PET-OMat-S (machine-learned potential) run on TiPBr, 2D slab, -3% uniaxial strain in its plane, at right angles to a shortest lattice vector finished: strain energy = 12.48 meV atom⁻¹, 2D uniaxial stress σ (positive in tension) = -4.899 N/m
PBE+D3(BJ) run on Na2ClBr [R-3m], -1% biaxial strain in the (10-10) plane finished: strain energy = 0.696 meV atom⁻¹, average in-plane stress (σ_xx + σ_yy)/2 (tensile > 0) = -0.480 GPa
DFT-PBEsol run on SiO2 [Ima2], +0.75% biaxial strain in the (100) plane finished: strain energy = 0.157 meV atom⁻¹, average in-plane stress (σ_xx + σ_yy)/2 (tensile > 0) = 0.202 GPa
PET-OMAD-S+D3(BJ) (machine-learned potential) run on YSc4InN6 [Cm], -1.5% uniaxial strain along [010] finished: strain energy = 2.888 meV atom⁻¹, stress along the uniaxial loading direction (positive for tension) = -5.455 GPa
DFT-PBE run on monoclinic In3PAsSb [Cm, #8], +0.75% biaxial strain in the (001) plane finished: strain energy = 0.836 meV atom⁻¹, average in-plane stress (σ_xx + σ_yy)/2 (tensile > 0) = 0.587 GPa
MACE-MPA-0 (machine-learned potential) run on Mn2Cu3 [C2/m], +3% biaxial strain in the (001) plane finished: strain energy = 7.009 meV atom⁻¹, average in-plane stress (σ_xx + σ_yy)/2 (tensile > 0) = 2.428 GPa
revPBE run on tetragonal GaAlP2 [P-4m2, #115], +1% biaxial strain in the (001) plane finished: strain energy = 1.630 meV atom⁻¹, average in-plane stress (σ_xx + σ_yy)/2 (tensile > 0) = 1.240 GPa
DFT-PBE run on monoclinic Li2HfMoO6 [C2, #5], -2.4% biaxial strain in the (010) plane, other dimensions held finished: strain energy = 7.060 meV atom⁻¹, average in-plane stress (σ_xx + σ_yy)/2 (tensile > 0) = -3.567 GPa
DFT-PBEsol run on Sr2ZrTiO6 [I4/m], -0.5% uniaxial strain along [001] finished: strain energy = 0.280 meV atom⁻¹, stress along the uniaxial loading direction (positive for tension) = -1.484 GPa
PET-MAD-S 1.6 (machine-learned potential) run on orthorhombic Hf2Ni3Si4 [Cmce, #64], +1% biaxial strain in the (001) plane finished: strain energy = 2.604 meV atom⁻¹, average in-plane stress (σ_xx + σ_yy)/2 (tensile > 0) = 3.088 GPa
bond-order (force field) run on rhombohedral Cd6Se5Te [R3, #146], +3% uniaxial strain along [0001], other dimensions held finished: strain energy = 6.152 meV atom⁻¹, stress along the uniaxial loading direction (positive for tension) = 2.355 GPa
PET-OMat-S (machine-learned potential) run on trigonal aluminum arsenate (AlAsO4) [P3_121, #152], +3% biaxial strain in the (0001) plane, other dimensions held finished: strain energy = 5.330 meV atom⁻¹, average in-plane stress (σ_xx + σ_yy)/2 (tensile > 0) = 1.866 GPa
PET-OMAD-S (machine-learned potential) run on monoclinic WMoSi4 [C2/m, #12], +1.5% shear strain between [001] and [010] finished: strain energy = 1.723 meV atom⁻¹, shear stress = 2.728 GPa
SevenNet-0 (machine-learned potential) run on B2 LuAu [Pm-3m], +1% biaxial strain in the (001) plane finished: strain energy = 0.985 meV atom⁻¹, average in-plane stress (σ_xx + σ_yy)/2 (tensile > 0) = 0.725 GPa
optB88-vdW run on tetragonal PtCd2Zn [P4/mmm, #123], +2% uniaxial strain along [001] (remark: doubtful) finished: strain energy = 1.874 meV atom⁻¹
PET-MAD-S 1.6 (machine-learned potential) run on hexagonal lithium peroxide [P6_3/mmc, #194], -0.5% uniaxial strain along [11-20] finished: strain energy = 0.109 meV atom⁻¹, stress along the uniaxial loading direction (positive for tension) = -0.892 GPa